Calculated properties

* Re5MnB2 (space group Amm2): DFT-r2SCAN net magnetic moment μ 0.00 μB per atom